formula & space group & functional & remark & ΔHf [eV/atom] \\
\hline
Sr2HfPbO6 & P4/m & MACE-MPA-0+D3(BJ) (machine-learned potential) & - & -2.78 \\
TiZr2HfO8 & P-42m & DFT (PBE) & - & -3.35 \\
Sn2PbBaO6 & Pmm2 & r2SCAN meta-GGA & doubtful: it includes the strain energy of another functional's geometry & -2.03 \\
Hf2SSe2Te & P3m1 & PBE+D3(BJ) & - & -1.29 \\
Nd2Co2Pt6As & Amm2 & DFT (PBE) & - & -0.66 \\
ScI3O9 & P63 & DFT-LDA & - & -1.00 \\
Sn8Pd3Au5 & P-3m1 & r2SCAN meta-GGA & doubtful: it includes the strain energy of another functional's geometry & -0.30 \\
ScLiNa2Cl6 & Fm-3m & PET-OMat-S (machine-learned potential) & - & -2.01 \\
V3Mn4HgO12 & R-3 & PBE+U & - & -2.04 \\
SnNi4Ce & Cmmm & MACE-MPA-0 (machine-learned potential) & - & -0.37 \\
ReWS2Te2 & P-6m2 & DFT (PBE) & doubtful: it includes the strain energy of another functional's geometry & -0.19 \\
RbCs2I3 & I4/mmm & DFT (PBE) & - & -1.65 \\
LaTaO4 & P-4m2 & DFT-LDA & - & -3.34 \\
WTaSe4 & Cmmm & DFT (PBE) & doubtful: it includes the strain energy of another functional's geometry & -0.30 \\
CoTaGe2Si2 & R3m & PW91 & - & -0.07 \\
MoNbSe2Te2 & P-6m2 & rev-vdW-DF2 & - & -0.57 \\
Ir3LaGeSi & P6_3/mmc & PET-OMat-S (machine-learned potential) & - & -0.79 \\
Sr2HfTiO6 & P4/mmm & DFT (PBE) & - & -3.26 \\
V3ZrTm2Ge6 & Immm & DFT (PBE) & - & -0.57 \\
Si2Ge & P6_3/mmc & MACE-MPA-0 (machine-learned potential) & - & 0.52 \\
SnSi3C2Ge2 & P3m1 & r2SCAN+rVV10 & doubtful: it includes the strain energy of another functional's geometry & 0.22 \\
LiAuBr2 & R-3m & r2SCAN meta-GGA & - & -0.83 \\
ordered Ta0.75Nb0.25C & C2/c & SCAN & doubtful: it includes the strain energy of another functional's geometry & -0.63 \\
Pb4SeTe3 & P3m1 & PET-OMAD-S (machine-learned potential) & doubtful & -0.26 \\
ScNbO4 & P-4m2 & MS2 & doubtful: it includes the strain energy of another functional's geometry & -3.05 \\
GaAl5P3As3 & P3m1 & DFT (PBEsol) & - & -0.47 \\
AlInGa2Sb4 & P222 & DFT (PBEsol) & - & 0.02 \\
PtHf4S2Se8 & P3m1 & r2SCAN+D3(BJ) & - & -1.39 \\
Al2BiLaO6 & P4/mmm & WC & doubtful: it includes the strain energy of another functional's geometry & -2.74 \\
TiBiCo2O6 & R3 & DFT (PBE) & doubtful: it includes the strain energy of another functional's geometry & -1.50 \\
AlGaIn2N4 & Ama2 & SevenNet-0 (machine-learned potential) & - & -0.41 \\
ordered Ge0.125Si0.875C & R3m & DFT (PBEsol) & doubtful: it includes the strain energy of another functional's geometry & -0.14 \\